Simulation summary

[PBEsol] Si: the Si(001) surface with 1 Cl, 1 Ge and 3 H added, structure 446ae9: energy difference ΔE with respect to the starting configuration = 0.47 eV